DFT results

r2SCAN on HSE06 geometries predicts that Co replacing Si in sinoite (Si2N2O) (charge -2, spin 3/2, about C1 symmetry, nucleus: N with 2 Si at 1.65 Å and 1 Co at 1.96 Å, 1.96 Å from the atom with the most spin, the higher in isotropic coupling's size of 2 such) has a ¹⁴N nuclear quadrupole coupling constant of -1.15 MHz and a N↑ − N↓ in the atom's Voronoi cell of 0.070 electrons.
r2SCAN on HSE06 geometries predicts that a N vacancy defect adjacent to Zn replacing Al in wurtzite AlN (charge +1, spin 1/2, about Cs symmetry, nucleus: N with 4 Al at 1.84 to 1.92 Å, 1.84 Å from the atom with the most spin, mean of 2 alike) has a ¹⁴N nuclear quadrupole coupling constant of 0.40 MHz and a N↑ − N↓ in the atom's Voronoi cell of 0.026 electrons.
r2SCAN on HSE06 geometries gives antisite Si on the N sublattice adjacent to Mg replacing Si in beta-Si3N4 (P6_3/m, no. 176) (charge 0, spin 1/2, on the N site with 3 Si at a mean 1.73 Å, about Cs symmetry, nucleus: N with 3 Si at 1.72 to 1.74 Å, 3.68 Å from the atom with the most spin, mean of 2 alike) a ¹⁴N nuclear quadrupole coupling constant of -2.12 MHz and a N↑ − N↓ in the atom's Voronoi cell of 0.019 electrons.
r2SCAN on HSE06 geometries predicts that a N vacancy defect adjacent to Si replacing B in BN (F-43m, no. 216) (charge -1, spin 1/2, about C1 symmetry, nucleus: N with 4 B at 1.55 to 1.58 Å, 1.55 Å from the atom with the most spin) (remark: the sign means little, as η is near 1) has a ¹⁴N nuclear quadrupole coupling constant of -0.29 MHz.
HSE predicts that Zn replacing Ga adjacent to Fe replacing Ga in alpha-GaN (charge -1, spin 5/2, about Cs symmetry, nucleus: N with 2 Ga at 1.91 Å, 1 Fe at 1.92 Å and 1 Zn at 2.03 Å, 1.92 Å from the atom with the most spin) (remark: the sign means little, as η is near 1) has a ¹⁴N nuclear quadrupole coupling constant of 0.74 MHz and an electric field gradient asymmetry parameter of 0.91.